Computed values

DFT-PBE run on D03 Fe3Ga finished: magnetic moment = 1.61 Bohr magnetons per atom
rev-vdW-DF2 run on Cl6 Mn1 Ni2 (C2/m) finished: magnetic moment = 1.00 Bohr magnetons per atom